Calculated properties

* thermal ALD of ZrSi2 on Si-terminated ZrSi2(021) (axes c < a < b) from Zr(CH3)2Cp2, then SiH4, then H2, doses: 10 Pa for 2 s then 100 Pa for 10 s then 100 Pa for 10 s, with 5 s purges: a mean-field microkinetic model on r2SCAN+rVV10//rev-vdW-DF2 (worse than guessing on published processes) (remark: this model missed its lab check; the model has no sink for the precursor's carbon, so any that stays limits growth; no growth of ZrSi2, with solid SiC favoured; that may be false, as this functional puts deposition too far uphill) net growth per cycle (GPC) of Si at 200 °C 0.00 atoms/nm², net growth per cycle (GPC) of Zr at 200 °C 0.00 atoms/nm², net growth per cycle (GPC) of Si at 300 °C 0.00 atoms/nm², net growth per cycle (GPC) of Zr at 300 °C 0.00 atoms/nm², net growth per cycle (GPC) of Si at 400 °C 0.00 atoms/nm², net growth per cycle (GPC) of Zr at 400 °C 0.00 atoms/nm²